Simulation summary

tetragonal RuO2 (No. 136), rutile type, shear system (001)[010], other stress components held at zero
functional: r²SCAN
interatomic distance of the most elongated Ru-O neighbor pair at 0% applied shear strain: 1.984 Å
interatomic distance of the most elongated Ru-O neighbor pair at 1.4% applied shear strain: 1.988 Å
interatomic distance of the most elongated Ru-O neighbor pair at 3.5% applied shear strain: 1.994 Å
interatomic distance of the most elongated Ru-O neighbor pair at 7% applied shear strain: 2.005 Å
interatomic distance of the most elongated Ru-O neighbor pair at 10.5% applied shear strain: 2.016 Å
interatomic distance of the most elongated Ru-O neighbor pair at 14% applied shear strain: 2.028 Å